Calculated properties

Compound, Symmetry, Case, Theory, Result, observed
Ca3Se2S, "P-3m1, trigonal", -, r²SCAN+rVV10 and r²SCAN, frequency of the most intense IR-active phonon 215 cm-1; absolute infrared intensity of the most intense band 994 km/mol; summed IR intensity ΣI_IR 2108 km/mol; maximum polar-mode LO frequency ω_LO 318 cm-1, -
MnP-type palladium monosilicide, "Pnma, orthorhombic", -, r2SCAN, temperature coefficient of resistance (TCR) at 300 K 0.37 % per K; 77 K resistivity 2.4 uOhm cm; electrical resistivity ρ at 300 K of a 8 nm wire oriented along the most favourable of the three axes 21 uOhm cm; current-weighted average electron MFP ⟨ℓ⟩ at 300 K 9.6 nm; τ_Drude (300 K) 11 fs; Wiedemann–Franz estimate of κ_e at T = 300 K 49 W m-1 K-1, -
CrInScF6, "C2, monoclinic", -, r²SCAN+U, energy above the hull (EAH) 119 meV/atom; D_calc 3.40 g/cc, -
scheelite-type YVO4, I41/a, -, r2SCAN, electronic part of the relative permittivity (ε_el) 4.59; ionic dielectric constant ε_ion 11.0; n 2.14; birefringence 0.094; below-gap reflectance 0.132; α_e 9.21 Å³ per formula unit, "YVO4 (I41/amd): size of the birefringence = 0.2268 (single crystal, at 589 nm, positive uniaxial); YVO4 (zircon type, I41/amd): refractive index = 1.98 (at 589 nm, synthetic)"
osmium trioxide difluoride (OsO3F2), "P21/c, monoclinic", -, r²SCAN+rVV10, "rms displacement of F along the a axis at 298 K 0.129 Å; rms displacement of F along the b axis at 298 K 0.136 Å; u_rms,∥c(F, 298 K) 0.125 Å", -
In3IrRhZr3, "P-6, hexagonal", -, PBEsol with spin–orbit coupling, plasma frequency along the a axis 2.2 eV; c-axis plasma frequency 4.4 eV, -
delafossite AgRhO2, R-3m, "Rh 3d core level, reference: rhodium, in space group 225", r2SCAN, binding energy relative to the valence band maximum 308.12 eV; core-level shift 0.92 eV; initial-state term of the binding energy shift ΔE_B -0.28 eV; final-state screening contribution to the chemical shift 1.20 eV, -
BaZnO2, Cmcm, at 300 K, r2SCAN, "lattice thermal conductivity κ_L of an individual 100 nm crystallite along the a axis 4.5 W m-1 K-1; single-grain lattice thermal conductivity κ_l (b axis, 100 nm grain) 2.3 W m-1 K-1; phonon thermal conductivity in the c direction inside one 100 nm grain 3.2 W m-1 K-1", -